| crystal | system | theory | remark | result |
|---|---|---|---|---|
| the reaction SiHOH* → OH* + SiH* on Mo(111) | - | harmonic transition-state theory on r2SCAN+rVV10//rev-vdW-DF2 | the same calculation in rev-vdW-DF2 missed its lab check on barriers | log10 of the forward rate constant in s⁻¹ at 200 °C 8.7; log10 of the forward rate constant in s⁻¹ at 300 °C 9.5; log10 of the forward rate constant in s⁻¹ at 400 °C 10.1; base-10 logarithm of the per-site reverse rate constant in s⁻¹ at 300 °C and unit coverages 6.1 |
| reaction dmpd* + O* → CH3C(CH)CHC(CH2)CH3* + OH* on Ru(10-15) | dmpd: 2,4-dimethylpentadienyl | harmonic transition-state theory on optB88-vdW//rev-vdW-DF2 | the same calculation in rev-vdW-DF2 missed its lab check on barriers | log10 of the forward reaction rate per site in s⁻¹ at unit coverages and 200 °C -5.9; log10 of the forward reaction rate per site in s⁻¹ at unit coverages and 300 °C -2.5; log10 of the forward reaction rate per site in s⁻¹ at unit coverages and 400 °C -0.1; base-10 logarithm of the per-site reverse rate constant in s⁻¹ at 300 °C and unit coverages 4.0 |
| the reaction CF3CO* → CF3* + CO* on Rh(111) | - | harmonic transition-state theory on RPBE//rev-vdW-DF2 | - | log10 of the forward rate constant in s⁻¹ at 200 °C -0.7; log10 of the forward rate constant in s⁻¹ at 300 °C 1.8; log10 of the forward rate constant in s⁻¹ at 400 °C 3.6; base-10 logarithm of the per-site reverse rate constant in s⁻¹ at 300 °C and unit coverages -8.3 |
| SiHCl2* -> SiHCl* + Cl* on RhSi(011) with the MnP structure, Si-terminated, in the b < a < c setting | - | harmonic transition-state theory on r2SCAN+rVV10//rev-vdW-DF2 | the same calculation in rev-vdW-DF2 missed its lab check on barriers | log10 of the forward rate constant in s⁻¹ at 200 °C 12.1; log10 of the forward rate constant in s⁻¹ at 300 °C 12.3; log10 of the forward rate constant in s⁻¹ at 400 °C 12.4; base-10 logarithm of the per-site reverse rate constant in s⁻¹ at 300 °C and unit coverages 9.6 |